First-principles data

Within PBEsol on rescaled r²SCAN geometries, a freestanding (111) thin film (t = 3.12 nm) of cubic gold dialuminide (Fm-3m, no. 225) (atomic layers: 27, termination: Al on Au (both faces), unrelaxed first interlayer spacing: 0.87 Å, temperature: 300 K, current direction: [1-21]) (remark: not checked against measurements) is found to have a ballistic conductance per width of 25.3 G₀/nm, a ballistic conductance per cross-sectional area of 0.629 ×10¹⁵ S/m², a ratio to the bulk's ballistic conductance per area of 0.843 and a ratio to the bulk's conductivity (at the same constant relaxation time) of 0.637.
Within RPBE on rescaled r²SCAN geometries, a freestanding (001) thin film (t = 0.39 nm) of tetragonal ditungsten nitride (I41/amd, no. 141) (6-atomic-layer film, top and bottom W-terminated, cut placed 0.14 Å above the next N layer, 300 K, current along whichever in-plane ⟨100⟩ axis conducts less) (remark: not checked against measurements) is found to have a ballistic conductance per width (Fermi level shifted by -0.2 eV) of 1.74 G₀/nm, a ballistic conductance per width (Fermi level shifted by -0.1 eV) of 1.17 G₀/nm, a ballistic conductance per width (Fermi level shifted by +0.1 eV) of 2.78 G₀/nm and a ballistic conductance per width (Fermi level shifted by +0.2 eV) of 2.81 G₀/nm.
A freestanding (0001) thin film (t = 5.1 nm) of hexagonal titanium (P63/mmc, no. 194) (22-layer slab at 300 K, current in the [11-20] direction) was studied in PBEsol on rescaled r²SCAN geometries (remark: not checked against measurements; functionals differ widely on its moments), where its ballistic conductance per width equals 45.4 G₀/nm, its ballistic conductance per cross-sectional area equals 0.698 ×10¹⁵ S/m², its ratio to the bulk's ballistic conductance per area equals 1.07, its ratio to the bulk's conductivity (at the same constant relaxation time) equals 0.939 and its share of the ballistic conductance in the better-conducting spin channel equals 50 %.
Within PBEsol + non-self-consistent spin-orbit coupling on rescaled r²SCAN geometries, a freestanding (112) thin film (t = 1.09 nm) of tetragonal niobium monophosphide (I41md, no. 109) (10-atomic-layer slab with inequivalent surfaces, ordered H overlayer adsorbed on the Nb-terminated top at a coverage of 3.4 atoms nm⁻², current in the [11-1] direction at 300 K) (remark: not checked against measurements; functionals differ widely on its moments) is found to have a ballistic conductance per width (Fermi level shifted by -0.2 eV) of 1.95 G₀/nm, a ballistic conductance per width (Fermi level shifted by -0.1 eV) of 1.88 G₀/nm, a ballistic conductance per width (Fermi level shifted by +0.1 eV) of 3.01 G₀/nm and a ballistic conductance per width (Fermi level shifted by +0.2 eV) of 2.65 G₀/nm.
Within RPBE on rescaled r²SCAN geometries, a freestanding (111) thin film (t = 1.1 nm) of cubic osmium monosilicide (Pm-3m, no. 221) (13 atomic layers thick, Si-terminated top and bottom, current in the [10-1] direction at 300 K) (remark: not checked against measurements) is found to have a ballistic conductance per width of 8.43 G₀/nm, a ballistic conductance per cross-sectional area of 0.586 ×10¹⁵ S/m², a ratio to the bulk's ballistic conductance per area of 1.22 and a ratio to the bulk's conductivity (at the same constant relaxation time) of 0.838.
A freestanding (001) thin film (t = 0.57 nm) of tetragonal tantalum monophosphide (I41md, no. 109) (thickness: 4 atomic layers, termination: asymmetric (Ta on top), top-side adsorbate: ordered N at 9 atoms/nm², temperature: 300 K, transport axis: in-plane <100> with the lower conductance) was studied in PBEsol on rescaled r²SCAN geometries (remark: not checked against measurements), where its ballistic conductance per width equals 5.15 G₀/nm, its ballistic conductance per cross-sectional area equals 0.704 ×10¹⁵ S/m², its ratio to the bulk's ballistic conductance per area equals 13.8 and its ratio to the bulk's conductivity (at the same constant relaxation time) equals 8.18.
A freestanding (112) thin film (t = 0.91 nm) of tetragonal titanium trialuminide (I4/mmm, no. 139) (D0₂₂ structure, 4 atomic layers, 300 K, current along [1-10]) was studied in RPBE on rescaled r²SCAN geometries (remark: not checked against measurements; functionals differ widely on its moments), where its ballistic conductance per width equals 4.31 G₀/nm, its ballistic conductance per cross-sectional area equals 0.360 ×10¹⁵ S/m², its ratio to the bulk's ballistic conductance per area equals 0.753 and its ratio to the bulk's conductivity (at the same constant relaxation time) equals 0.411.
A free-standing 1.12 nm thick (110) film of W (Im-3m) (5 atomic layers, with 7 O atoms/nm² adsorbed in an ordered layer on the top face, 300 K, current along [001]) was studied in PBEsol + non-self-consistent spin-orbit coupling on rescaled r²SCAN geometries (remark: not checked against measurements), where its ballistic conductance per width (Fermi level shifted by -0.2 eV) equals 10.8 G₀/nm, its ballistic conductance per width (Fermi level shifted by -0.1 eV) equals 10.5 G₀/nm, its ballistic conductance per width (Fermi level shifted by +0.1 eV) equals 11.2 G₀/nm and its ballistic conductance per width (Fermi level shifted by +0.2 eV) equals 11.0 G₀/nm.
A freestanding (110) thin film (t = 0.42 nm) of cubic platinum dialuminide (Fm-3m, no. 225) (2-layer slab at 300 K, current in the [1-10] direction) was studied in r2SCAN meta-GGA (remark: not checked against measurements), where its ballistic conductance per width (Fermi level shifted by -0.2 eV) equals 4.86 G₀/nm, its ballistic conductance per width (Fermi level shifted by -0.1 eV) equals 4.58 G₀/nm, its ballistic conductance per width (Fermi level shifted by +0.1 eV) equals 5.42 G₀/nm and its ballistic conductance per width (Fermi level shifted by +0.2 eV) equals 4.68 G₀/nm.
A freestanding (111) thin film (t = 1 nm) of cubic nickel (Fm-3m, no. 225) (5-layer slab at 300 K, current in the [1-21] direction) was studied in RPBE on rescaled PBEsol geometries (remark: not checked against measurements), where its ballistic conductance per width (Fermi level shifted by -0.2 eV) equals 18.6 G₀/nm, its ballistic conductance per width (Fermi level shifted by -0.1 eV) equals 19.5 G₀/nm, its ballistic conductance per width (Fermi level shifted by +0.1 eV) equals 20.6 G₀/nm and its ballistic conductance per width (Fermi level shifted by +0.2 eV) equals 18.6 G₀/nm.
Within PBEsol + non-self-consistent spin-orbit coupling on rescaled r²SCAN geometries, a freestanding (11-20) thin film (t = 0.65 nm) of hexagonal molybdenum monophosphide (P-6m2, no. 187) (4 layers of atoms, upper face decorated with ordered chlorine adatoms (5.6 nm⁻²), J ∥ [0001], T = 300 K) (remark: not checked against measurements; functionals differ widely on its moments; the adsorbed atoms are so close that they probably repel and overlap) is found to have a ballistic conductance per width of 5.13 G₀/nm, a ballistic conductance per cross-sectional area of 0.618 ×10¹⁵ S/m², a ratio to the bulk's ballistic conductance per area of 0.816, a ratio to the bulk's conductivity (at the same constant relaxation time) of 0.361 and a ratio to the clean film's ballistic conductance (along the same crystal direction) of 0.941.
A freestanding (111) thin film (t = 0.65 nm) of cubic hafnium(III) nitride (Fm-3m, no. 225) (5 atomic layers thick, Hf-terminated top and bottom, current in the [10-1] direction at 300 K) was studied in PBEsol on rescaled r²SCAN geometries (remark: not checked against measurements), where its ballistic conductance per width (Fermi level shifted by -0.2 eV) equals 9.14 G₀/nm, its ballistic conductance per width (Fermi level shifted by -0.1 eV) equals 8.27 G₀/nm, its ballistic conductance per width (Fermi level shifted by +0.1 eV) equals 7.57 G₀/nm and its ballistic conductance per width (Fermi level shifted by +0.2 eV) equals 6.76 G₀/nm.
A freestanding (001) thin film (t = 0.89 nm) of orthorhombic Cu3Al (Pmmn, no. 59) ([100] transport at 300 K, Al/Cu termination on both sides with the cut 0.77 Å above the next Cu layer, 8 atomic layers, axes chosen so that a is shorter than b) was studied in PBEsol on rescaled r²SCAN geometries (remark: not checked against measurements), where its ballistic conductance per width (Fermi level shifted by -0.2 eV) equals 10.5 G₀/nm, its ballistic conductance per width (Fermi level shifted by -0.1 eV) equals 9.76 G₀/nm, its ballistic conductance per width (Fermi level shifted by +0.1 eV) equals 9.35 G₀/nm and its ballistic conductance per width (Fermi level shifted by +0.2 eV) equals 9.51 G₀/nm.
A freestanding (100) thin film (t = 1.1 nm) of cubic tantalum(III) nitride (Fm-3m, no. 225) (5-layer slab at 300 K, current in the [011] direction) was studied in PBEsol on rescaled r²SCAN geometries (remark: not checked against measurements), where its ballistic conductance per width (Fermi level shifted by -0.2 eV) equals 16.2 G₀/nm, its ballistic conductance per width (Fermi level shifted by -0.1 eV) equals 16.3 G₀/nm, its ballistic conductance per width (Fermi level shifted by +0.1 eV) equals 16.8 G₀/nm and its ballistic conductance per width (Fermi level shifted by +0.2 eV) equals 16.5 G₀/nm.
Within r2SCAN meta-GGA, a freestanding (0001) thin film (t = 0.71 nm) of hexagonal tungsten monocarbide (P-6m2, no. 187) (5 atomic layers, W-terminated on both sides, ordered H adlayer of 6.8 atoms/nm² on the top surface, T = 300 K, transport along [11-20]) (remark: not checked against measurements) is found to have a ballistic conductance per width of 5.67 G₀/nm, a ballistic conductance per cross-sectional area of 0.618 ×10¹⁵ S/m², a ratio to the bulk's ballistic conductance per area of 2.34, a ratio to the bulk's conductivity (at the same constant relaxation time) of 1.74 and a ratio to the clean film's ballistic conductance (along the same crystal direction) of 1.20.
Within PBEsol + non-self-consistent spin-orbit coupling on rescaled r²SCAN geometries, a freestanding (10-10) thin film (t = 1.2 nm) of hexagonal niobium disilicide (P6222, no. 180) (17 atomic planes, both surfaces truncated at the Si plane 0.66 Å above the next Si plane, current in the [1-210] direction at 300 K) (remark: not checked against measurements) is found to have a ballistic conductance per width (Fermi level shifted by -0.2 eV) of 3.35 G₀/nm, a ballistic conductance per width (Fermi level shifted by -0.1 eV) of 3.64 G₀/nm, a ballistic conductance per width (Fermi level shifted by +0.1 eV) of 4.03 G₀/nm and a ballistic conductance per width (Fermi level shifted by +0.2 eV) of 3.88 G₀/nm.
A freestanding (11-20) thin film (t = 0.64 nm) of hexagonal Al3Ir (P63/mmc, no. 194) (3-layer slab at 300 K, current in the [1-100] direction) was studied in RPBE on rescaled r²SCAN geometries (remark: not checked against measurements), where its ballistic conductance per width equals 4.70 G₀/nm, its ballistic conductance per cross-sectional area equals 0.562 ×10¹⁵ S/m², its ratio to the bulk's ballistic conductance per area equals 2.21 and its ratio to the bulk's conductivity (at the same constant relaxation time) equals 1.79.
Within PBEsol on rescaled r²SCAN geometries, a free-standing 0.71 nm thick (111) film of Au (Fm-3m) (3 atomic layers, with 6.8 O atoms/nm² adsorbed in an ordered layer on the top face, 300 K, current along [10-1]) (remark: not checked against measurements; partly reconstructed from the ideal cut) is found to have a ballistic conductance per width (Fermi level shifted by -0.2 eV) of 4.49 G₀/nm, a ballistic conductance per width (Fermi level shifted by -0.1 eV) of 4.74 G₀/nm, a ballistic conductance per width (Fermi level shifted by +0.1 eV) of 4.50 G₀/nm and a ballistic conductance per width (Fermi level shifted by +0.2 eV) of 4.46 G₀/nm.
A freestanding (10-10) thin film (t = 1.68 nm) of hexagonal dipalladium silicide (P-62m, no. 189) (atomic layers: 21, termination: Pd on Si (both faces), unrelaxed first interlayer spacing: 0.34 Å, temperature: 300 K, current direction: [1-210]) was studied in PBEsol + non-self-consistent spin-orbit coupling on rescaled r²SCAN geometries (remark: not checked against measurements), where its ballistic conductance per width (Fermi level shifted by -0.2 eV) equals 7.53 G₀/nm, its ballistic conductance per width (Fermi level shifted by -0.1 eV) equals 6.09 G₀/nm, its ballistic conductance per width (Fermi level shifted by +0.1 eV) equals 5.77 G₀/nm and its ballistic conductance per width (Fermi level shifted by +0.2 eV) equals 6.17 G₀/nm.
A freestanding (100) thin film (t = 1.28 nm) of orthorhombic nickel monosilicide (Pnma, no. 62) (20 atomic layers thick, terminated on each side by Si 0.87 Å above the next Ni plane before relaxation, ordered top-side N adsorption at 5.4×10¹⁴ atoms/cm², [001] transport at 300 K) was studied in PBEsol on rescaled r²SCAN geometries (remark: not checked against measurements; partly reconstructed from the ideal cut; functionals differ widely on its moments), where its ballistic conductance per width equals 5.14 G₀/nm, its ballistic conductance per cross-sectional area equals 0.312 ×10¹⁵ S/m², its ratio to the bulk's ballistic conductance per area equals 0.611, its ratio to the bulk's conductivity (at the same constant relaxation time) equals 0.265 and its ratio to the clean film's ballistic conductance (along the same crystal direction) equals 0.808.
A freestanding (100) thin film (t = 0.21 nm) of tetragonal dimolybdenum nitride (I41/amd, no. 141) (1 monolayer, 300 K, transport along [010]) was studied in PBEsol on rescaled r²SCAN geometries (remark: not checked against measurements), where its ballistic conductance per width (Fermi level shifted by -0.2 eV) equals 5.38 G₀/nm, its ballistic conductance per width (Fermi level shifted by -0.1 eV) equals 5.41 G₀/nm, its ballistic conductance per width (Fermi level shifted by +0.1 eV) equals 3.29 G₀/nm and its ballistic conductance per width (Fermi level shifted by +0.2 eV) equals 2.78 G₀/nm.
A freestanding (10-10) thin film (t = 0.76 nm) of trigonal Ni2Al3 (P-3m1, no. 164) (7 atomic layers thick, Al-terminated top and bottom, current in the [0001] direction at 300 K) was studied in r2SCAN meta-GGA (remark: not checked against measurements), where its ballistic conductance per width (Fermi level shifted by -0.2 eV) equals 2.90 G₀/nm, its ballistic conductance per width (Fermi level shifted by -0.1 eV) equals 2.82 G₀/nm, its ballistic conductance per width (Fermi level shifted by +0.1 eV) equals 3.28 G₀/nm and its ballistic conductance per width (Fermi level shifted by +0.2 eV) equals 3.60 G₀/nm.
A freestanding (110) thin film (t = 1.21 nm) of cubic elemental rhodium (Fm-3m, no. 225) (9 layers of atoms, upper face decorated with ordered nitrogen adatoms (9.8 nm⁻²), J ∥ [001], T = 300 K) was studied in PBEsol on rescaled r²SCAN geometries (remark: not checked against measurements; functionals differ widely on its moments), where its ballistic conductance per width (Fermi level shifted by -0.2 eV) equals 17.6 G₀/nm, its ballistic conductance per width (Fermi level shifted by -0.1 eV) equals 18.6 G₀/nm, its ballistic conductance per width (Fermi level shifted by +0.1 eV) equals 15.4 G₀/nm and its ballistic conductance per width (Fermi level shifted by +0.2 eV) equals 16.7 G₀/nm.
A freestanding (110) thin film (t = 1.91 nm) of cubic OsAl (Pm-3m, no. 221) (9-layer slab at 300 K, current in the [1-10] direction) was studied in RPBE on rescaled r²SCAN geometries (remark: not checked against measurements), where its ballistic conductance per width equals 22.9 G₀/nm, its ballistic conductance per cross-sectional area equals 0.919 ×10¹⁵ S/m², its ratio to the bulk's ballistic conductance per area equals 0.690 and its ratio to the bulk's conductivity (at the same constant relaxation time) equals 0.513.